Within binary-encounter-Bethe (BEB) theory on Hartree-Fock orbitals with an ωB97M-V threshold, gaseous RuCp(SiH3)(CO) (name: carbonyl(cyclopentadienyl)(silyl)ruthenium) (remark: not checked against measurements; Hartree-Fock's electronic state may differ from DFT's) is found to have a total electron-impact ionization cross section at 8 eV of 0.0244 Å², a total electron-impact ionization cross section at 10 eV of 0.579 Å², a total electron-impact ionization cross section at 12 eV of 1.71 Å², a total electron-impact ionization cross section at 15 eV of 3.94 Å², a total electron-impact ionization cross section at 20 eV of 8.48 Å² and a total electron-impact ionization cross section at 30 eV of 15.5 Å².
gaseous ZrOF (name: fluorooxozirconium) was studied in binary-encounter-Bethe (BEB) theory on Hartree-Fock orbitals with an ωB97M-V threshold (remark: not checked against measurements; Hartree-Fock's electronic state may differ from DFT's), where its total electron-impact ionization cross section at 8 eV equals 0.190 Å², its total electron-impact ionization cross section at 10 eV equals 0.654 Å², its total electron-impact ionization cross section at 12 eV equals 1.03 Å², its total electron-impact ionization cross section at 15 eV equals 1.72 Å², its total electron-impact ionization cross section at 20 eV equals 3.00 Å² and its total electron-impact ionization cross section at 30 eV equals 4.76 Å².
gaseous AlMe(AsH3) (name: (arsine)(methyl)aluminium) was studied in binary-encounter-Bethe (BEB) theory on Hartree-Fock orbitals with an ωB97M-V threshold (remark: not checked against measurements), where its total electron-impact ionization cross section at 8 eV equals 0.387 Å², its total electron-impact ionization cross section at 10 eV equals 1.35 Å², its total electron-impact ionization cross section at 12 eV equals 2.35 Å², its total electron-impact ionization cross section at 15 eV equals 4.04 Å², its total electron-impact ionization cross section at 20 eV equals 7.15 Å² and its total electron-impact ionization cross section at 30 eV equals 10.6 Å².
Within binary-encounter-Bethe (BEB) theory on Hartree-Fock orbitals with an ωB97M-V threshold, gaseous MoMe (name: methylmolybdenum) (remark: not checked against measurements; Hartree-Fock's electronic state may differ from DFT's) is found to have a total electron-impact ionization cross section at 8 eV of 0.174 Å², a total electron-impact ionization cross section at 10 eV of 0.646 Å², a total electron-impact ionization cross section at 12 eV of 1.64 Å², a total electron-impact ionization cross section at 15 eV of 3.08 Å², a total electron-impact ionization cross section at 20 eV of 5.26 Å² and a total electron-impact ionization cross section at 30 eV of 7.72 Å².
gaseous SnEt2Cl (name: chlorodiethyltin) was studied in binary-encounter-Bethe (BEB) theory on Hartree-Fock orbitals with an ωB97M-V threshold (remark: not checked against measurements), where its total electron-impact ionization cross section at 8 eV equals 0.0524 Å², its total electron-impact ionization cross section at 10 eV equals 0.418 Å², its total electron-impact ionization cross section at 12 eV equals 1.01 Å², its total electron-impact ionization cross section at 15 eV equals 2.98 Å², its total electron-impact ionization cross section at 20 eV equals 7.26 Å² and its total electron-impact ionization cross section at 30 eV equals 13.1 Å².
Within binary-encounter-Bethe (BEB) theory on Hartree-Fock orbitals with an ωB97M-V threshold, gaseous Cu(CO)3 (name: tricarbonylcopper) (remark: not checked against measurements; Hartree-Fock's electronic state may differ from DFT's) is found to have a total electron-impact ionization cross section at 8 eV of 0.471 Å², a total electron-impact ionization cross section at 10 eV of 0.892 Å², a total electron-impact ionization cross section at 12 eV of 1.22 Å², a total electron-impact ionization cross section at 15 eV of 1.65 Å², a total electron-impact ionization cross section at 20 eV of 2.80 Å² and a total electron-impact ionization cross section at 30 eV of 5.72 Å².
Within binary-encounter-Bethe (BEB) theory on Hartree-Fock orbitals with an ωB97M-V threshold, gaseous Ni(dmap)2 (name: bis(1-dimethylamino-2-propoxo)nickel) (remark: not checked against measurements; Hartree-Fock's electronic state may differ from DFT's) is found to have a total electron-impact ionization cross section at 8 eV of 0.247 Å², a total electron-impact ionization cross section at 10 eV of 0.614 Å², a total electron-impact ionization cross section at 12 eV of 1.38 Å², a total electron-impact ionization cross section at 15 eV of 3.63 Å², a total electron-impact ionization cross section at 20 eV of 9.91 Å² and a total electron-impact ionization cross section at 30 eV of 20.5 Å².
Within binary-encounter-Bethe (BEB) theory on Hartree-Fock orbitals with an ωB97M-V threshold, gaseous PhNMe2 (name: N,N-dimethylaniline) (remark: not checked against measurements) is found to have a total electron-impact ionization cross section at 8 eV of 0.178 Å², a total electron-impact ionization cross section at 10 eV of 0.893 Å², a total electron-impact ionization cross section at 12 eV of 1.83 Å², a total electron-impact ionization cross section at 15 eV of 3.49 Å², a total electron-impact ionization cross section at 20 eV of 7.45 Å² and a total electron-impact ionization cross section at 30 eV of 13.7 Å².
gaseous BH(NH2) (name: amidohydridoboron) was studied in binary-encounter-Bethe (BEB) theory on Hartree-Fock orbitals with an ωB97M-V threshold (remark: not checked against measurements), where its total electron-impact ionization cross section at 8 eV equals 0.0101 Å², its total electron-impact ionization cross section at 10 eV equals 0.296 Å², its total electron-impact ionization cross section at 12 eV equals 0.557 Å², its total electron-impact ionization cross section at 15 eV equals 1.09 Å², its total electron-impact ionization cross section at 20 eV equals 2.08 Å² and its total electron-impact ionization cross section at 30 eV equals 3.61 Å².
Within binary-encounter-Bethe (BEB) theory on Hartree-Fock orbitals with an ωB97M-V threshold, gaseous Ni(acac) (name: (acetylacetonato)nickel) (remark: not checked against measurements; Hartree-Fock's electronic state may differ from DFT's) is found to have a total electron-impact ionization cross section at 8 eV of 0.123 Å², a total electron-impact ionization cross section at 10 eV of 0.564 Å², a total electron-impact ionization cross section at 12 eV of 1.17 Å², a total electron-impact ionization cross section at 15 eV of 2.18 Å², a total electron-impact ionization cross section at 20 eV of 4.83 Å² and a total electron-impact ionization cross section at 30 eV of 9.39 Å².
gaseous Cu(NMe2) (name: (dimethylamido)copper) was studied in binary-encounter-Bethe (BEB) theory on Hartree-Fock orbitals with an ωB97M-V threshold (remark: not checked against measurements; Hartree-Fock's electronic state may differ from DFT's), where its total electron-impact ionization cross section at 8 eV equals 0.232 Å², its total electron-impact ionization cross section at 10 eV equals 0.704 Å², its total electron-impact ionization cross section at 12 eV equals 1.25 Å², its total electron-impact ionization cross section at 15 eV equals 2.22 Å², its total electron-impact ionization cross section at 20 eV equals 4.30 Å² and its total electron-impact ionization cross section at 30 eV equals 7.38 Å².
gaseous MoCp2Me2 (name: bis(cyclopentadienyl)dimethylmolybdenum) was studied in binary-encounter-Bethe (BEB) theory on Hartree-Fock orbitals with an ωB97M-V threshold (remark: not checked against measurements; Hartree-Fock's electronic state may differ from DFT's), where its total electron-impact ionization cross section at 8 eV equals 0.628 Å², its total electron-impact ionization cross section at 10 eV equals 1.60 Å², its total electron-impact ionization cross section at 12 eV equals 3.78 Å², its total electron-impact ionization cross section at 15 eV equals 7.24 Å², its total electron-impact ionization cross section at 20 eV equals 14.3 Å² and its total electron-impact ionization cross section at 30 eV equals 24.4 Å².
gaseous Ti(NH2)2 (name: diamidotitanium) was studied in binary-encounter-Bethe (BEB) theory on Hartree-Fock orbitals with an ωB97M-V threshold (remark: not checked against measurements; Hartree-Fock's electronic state may differ from DFT's), where its total electron-impact ionization cross section at 8 eV equals 0.243 Å², its total electron-impact ionization cross section at 10 eV equals 0.552 Å², its total electron-impact ionization cross section at 12 eV equals 1.25 Å², its total electron-impact ionization cross section at 15 eV equals 2.39 Å², its total electron-impact ionization cross section at 20 eV equals 4.38 Å² and its total electron-impact ionization cross section at 30 eV equals 6.96 Å².
gaseous In(NMe2) (name: (dimethylamido)indium) was studied in binary-encounter-Bethe (BEB) theory on Hartree-Fock orbitals with an ωB97M-V threshold (remark: not checked against measurements), where its total electron-impact ionization cross section at 8 eV equals 0.198 Å², its total electron-impact ionization cross section at 10 eV equals 1.11 Å², its total electron-impact ionization cross section at 12 eV equals 2.02 Å², its total electron-impact ionization cross section at 15 eV equals 3.40 Å², its total electron-impact ionization cross section at 20 eV equals 5.95 Å² and its total electron-impact ionization cross section at 30 eV equals 9.42 Å².
gaseous Fe(C2H4)(CO)3 (name: tricarbonyl(ethylene)iron) was studied in binary-encounter-Bethe (BEB) theory on Hartree-Fock orbitals with an ωB97M-V threshold (remark: not checked against measurements; Hartree-Fock's electronic state may differ from DFT's; a ground state's spin is unsure), where its total electron-impact ionization cross section at 8 eV equals 0.140 Å², its total electron-impact ionization cross section at 10 eV equals 0.553 Å², its total electron-impact ionization cross section at 12 eV equals 1.05 Å², its total electron-impact ionization cross section at 15 eV equals 1.92 Å², its total electron-impact ionization cross section at 20 eV equals 4.10 Å² and its total electron-impact ionization cross section at 30 eV equals 8.76 Å².
Within binary-encounter-Bethe (BEB) theory on Hartree-Fock orbitals with an ωB97M-V threshold, gaseous W(NH2)2 (name: diamidotungsten) (remark: not checked against measurements; Hartree-Fock's electronic state may differ from DFT's; a ground state's spin is unsure) is found to have a total electron-impact ionization cross section at 8 eV of 0.0835 Å², a total electron-impact ionization cross section at 10 eV of 0.532 Å², a total electron-impact ionization cross section at 12 eV of 1.45 Å², a total electron-impact ionization cross section at 15 eV of 2.96 Å², a total electron-impact ionization cross section at 20 eV of 5.34 Å² and a total electron-impact ionization cross section at 30 eV of 8.39 Å².
Within binary-encounter-Bethe (BEB) theory on Hartree-Fock orbitals with an ωB97M-V threshold, gaseous RhCp2 (name: bis(cyclopentadienyl)rhodium) (remark: not checked against measurements; Hartree-Fock's electronic state may differ from DFT's) is found to have a total electron-impact ionization cross section at 8 eV of 0.655 Å², a total electron-impact ionization cross section at 10 eV of 1.54 Å², a total electron-impact ionization cross section at 12 eV of 3.08 Å², a total electron-impact ionization cross section at 15 eV of 5.70 Å², a total electron-impact ionization cross section at 20 eV of 11.1 Å² and a total electron-impact ionization cross section at 30 eV of 19.3 Å².
gaseous CaF (name: calcium monofluoride) was studied in binary-encounter-Bethe (BEB) theory on Hartree-Fock orbitals with an ωB97M-V threshold (remark: not checked against measurements), where its total electron-impact ionization cross section at 8 eV equals 1.45 Å², its total electron-impact ionization cross section at 10 eV equals 2.40 Å², its total electron-impact ionization cross section at 12 eV equals 3.02 Å², its total electron-impact ionization cross section at 15 eV equals 3.61 Å², its total electron-impact ionization cross section at 20 eV equals 4.42 Å² and its total electron-impact ionization cross section at 30 eV equals 5.09 Å².
Within binary-encounter-Bethe (BEB) theory on Hartree-Fock orbitals with an ωB97M-V threshold, gaseous Hf(NCO) (name: (isocyanato)hafnium) (remark: not checked against measurements; its ionization threshold is unsure; Hartree-Fock's electronic state may differ from DFT's) is found to have a total electron-impact ionization cross section at 8 eV of 0.357 Å², a total electron-impact ionization cross section at 10 eV of 1.43 Å², a total electron-impact ionization cross section at 12 eV of 2.37 Å², a total electron-impact ionization cross section at 15 eV of 3.77 Å², a total electron-impact ionization cross section at 20 eV of 5.53 Å² and a total electron-impact ionization cross section at 30 eV of 7.84 Å².
Within binary-encounter-Bethe (BEB) theory on Hartree-Fock orbitals with an ωB97M-V threshold, gaseous Mo(CO)4(N2) (name: tetracarbonyl(dinitrogen)molybdenum) (remark: not checked against measurements; its ionization threshold is unsure; Hartree-Fock's electronic state may differ from DFT's) is found to have a total electron-impact ionization cross section at 8 eV of 0.00768 Å², a total electron-impact ionization cross section at 10 eV of 0.928 Å², a total electron-impact ionization cross section at 12 eV of 1.92 Å², a total electron-impact ionization cross section at 15 eV of 3.14 Å², a total electron-impact ionization cross section at 20 eV of 5.67 Å² and a total electron-impact ionization cross section at 30 eV of 11.2 Å².
gaseous LuI (name: lutetium monoiodide) was studied in binary-encounter-Bethe (BEB) theory on Hartree-Fock orbitals with an ωB97M-V threshold (remark: not checked against measurements; Hartree-Fock's electronic state may differ from DFT's), where its total electron-impact ionization cross section at 8 eV equals 0.376 Å², its total electron-impact ionization cross section at 10 eV equals 1.20 Å², its total electron-impact ionization cross section at 12 eV equals 2.70 Å², its total electron-impact ionization cross section at 15 eV equals 4.89 Å², its total electron-impact ionization cross section at 20 eV equals 7.34 Å² and its total electron-impact ionization cross section at 30 eV equals 9.64 Å².
Within binary-encounter-Bethe (BEB) theory on Hartree-Fock orbitals with an ωB97M-V threshold, gaseous GaCl2(NH3) (name: amminedichlorogallium) (remark: not checked against measurements) is found to have a total electron-impact ionization cross section at 8 eV of 0.00142 Å², a total electron-impact ionization cross section at 10 eV of 0.273 Å², a total electron-impact ionization cross section at 12 eV of 0.595 Å², a total electron-impact ionization cross section at 15 eV of 2.32 Å², a total electron-impact ionization cross section at 20 eV of 5.09 Å² and a total electron-impact ionization cross section at 30 eV of 8.82 Å².
Within binary-encounter-Bethe (BEB) theory on Hartree-Fock orbitals with an ωB97M-V threshold, gaseous ZrCl2I (name: dichloroiodozirconium) (remark: not checked against measurements; Hartree-Fock's electronic state may differ from DFT's) is found to have a total electron-impact ionization cross section at 8 eV of 0.00926 Å², a total electron-impact ionization cross section at 10 eV of 0.245 Å², a total electron-impact ionization cross section at 12 eV of 0.887 Å², a total electron-impact ionization cross section at 15 eV of 3.13 Å², a total electron-impact ionization cross section at 20 eV of 7.16 Å² and a total electron-impact ionization cross section at 30 eV of 11.7 Å².
gaseous Mo(CO)2(NO) (name: dicarbonyl(nitrosyl)molybdenum) was studied in binary-encounter-Bethe (BEB) theory on Hartree-Fock orbitals with an ωB97M-V threshold (remark: not checked against measurements; its ionization threshold is unsure; Hartree-Fock's electronic state may differ from DFT's), where its total electron-impact ionization cross section at 8 eV equals 0.120 Å², its total electron-impact ionization cross section at 10 eV equals 0.462 Å², its total electron-impact ionization cross section at 12 eV equals 1.23 Å², its total electron-impact ionization cross section at 15 eV equals 2.33 Å², its total electron-impact ionization cross section at 20 eV equals 4.41 Å² and its total electron-impact ionization cross section at 30 eV equals 8.27 Å².
Within binary-encounter-Bethe (BEB) theory on Hartree-Fock orbitals with an ωB97M-V threshold, gaseous IrCp(NH3) (name: ammine(cyclopentadienyl)iridium) (remark: not checked against measurements; Hartree-Fock's electronic state may differ from DFT's) is found to have a total electron-impact ionization cross section at 8 eV of 1.06 Å², a total electron-impact ionization cross section at 10 eV of 2.48 Å², a total electron-impact ionization cross section at 12 eV of 4.26 Å², a total electron-impact ionization cross section at 15 eV of 6.82 Å², a total electron-impact ionization cross section at 20 eV of 11.1 Å² and a total electron-impact ionization cross section at 30 eV of 17.2 Å².
Within binary-encounter-Bethe (BEB) theory on Hartree-Fock orbitals with an ωB97M-V threshold, gaseous TaFCl2 (name: dichlorofluorotantalum) (remark: not checked against measurements; Hartree-Fock's electronic state may differ from DFT's; a ground state's spin is unsure; spin-contaminated) is found to have a total electron-impact ionization cross section at 8 eV of 0.00239 Å², a total electron-impact ionization cross section at 10 eV of 0.445 Å², a total electron-impact ionization cross section at 12 eV of 0.860 Å², a total electron-impact ionization cross section at 15 eV of 1.83 Å², a total electron-impact ionization cross section at 20 eV of 4.40 Å² and a total electron-impact ionization cross section at 30 eV of 7.89 Å².
gaseous Ti(NH2)(NMe2) (name: amido(dimethylamido)titanium) was studied in binary-encounter-Bethe (BEB) theory on Hartree-Fock orbitals with an ωB97M-V threshold (remark: not checked against measurements; Hartree-Fock's electronic state may differ from DFT's; a structure keeps a stray imaginary mode), where its total electron-impact ionization cross section at 8 eV equals 0.334 Å², its total electron-impact ionization cross section at 10 eV equals 0.807 Å², its total electron-impact ionization cross section at 12 eV equals 1.63 Å², its total electron-impact ionization cross section at 15 eV equals 3.09 Å², its total electron-impact ionization cross section at 20 eV equals 6.07 Å² and its total electron-impact ionization cross section at 30 eV equals 10.3 Å².
Within binary-encounter-Bethe (BEB) theory on Hartree-Fock orbitals with an ωB97M-V threshold, gaseous BH(NEtMe) (name: (ethylmethylamido)hydridoboron) (remark: not checked against measurements) is found to have a total electron-impact ionization cross section at 8 eV of 0.110 Å², a total electron-impact ionization cross section at 10 eV of 0.443 Å², a total electron-impact ionization cross section at 12 eV of 0.879 Å², a total electron-impact ionization cross section at 15 eV of 1.76 Å², a total electron-impact ionization cross section at 20 eV of 4.32 Å² and a total electron-impact ionization cross section at 30 eV of 8.33 Å².
Within binary-encounter-Bethe (BEB) theory on Hartree-Fock orbitals with an ωB97M-V threshold, gaseous CClI2 (name: chlorodiiodomethyl radical) (remark: not checked against measurements) is found to have a total electron-impact ionization cross section at 8 eV of 0.0324 Å², a total electron-impact ionization cross section at 10 eV of 0.319 Å², a total electron-impact ionization cross section at 12 eV of 1.38 Å², a total electron-impact ionization cross section at 15 eV of 3.80 Å², a total electron-impact ionization cross section at 20 eV of 7.45 Å² and a total electron-impact ionization cross section at 30 eV of 11.8 Å².
gaseous Ir(NMe2) (name: (dimethylamido)iridium) was studied in binary-encounter-Bethe (BEB) theory on Hartree-Fock orbitals with an ωB97M-V threshold (remark: not checked against measurements; Hartree-Fock's electronic state may differ from DFT's), where its total electron-impact ionization cross section at 8 eV equals 0.0931 Å², its total electron-impact ionization cross section at 10 eV equals 0.633 Å², its total electron-impact ionization cross section at 12 eV equals 1.57 Å², its total electron-impact ionization cross section at 15 eV equals 3.20 Å², its total electron-impact ionization cross section at 20 eV equals 6.25 Å² and its total electron-impact ionization cross section at 30 eV equals 10.5 Å².
Within binary-encounter-Bethe (BEB) theory on Hartree-Fock orbitals with an ωB97M-V threshold, gaseous Ga(SiH3)2 (name: bis(silyl)gallium) (remark: not checked against measurements) is found to have a total electron-impact ionization cross section at 8 eV of 0.211 Å², a total electron-impact ionization cross section at 10 eV of 0.758 Å², a total electron-impact ionization cross section at 12 eV of 1.53 Å², a total electron-impact ionization cross section at 15 eV of 3.29 Å², a total electron-impact ionization cross section at 20 eV of 6.43 Å² and a total electron-impact ionization cross section at 30 eV of 10.3 Å².
Within binary-encounter-Bethe (BEB) theory on Hartree-Fock orbitals with an ωB97M-V threshold, gaseous Ga(iPr)2 (name: diisopropylgallium) (remark: not checked against measurements) is found to have a total electron-impact ionization cross section at 8 eV of 0.299 Å², a total electron-impact ionization cross section at 10 eV of 0.832 Å², a total electron-impact ionization cross section at 12 eV of 1.47 Å², a total electron-impact ionization cross section at 15 eV of 3.17 Å², a total electron-impact ionization cross section at 20 eV of 7.51 Å² and a total electron-impact ionization cross section at 30 eV of 13.8 Å².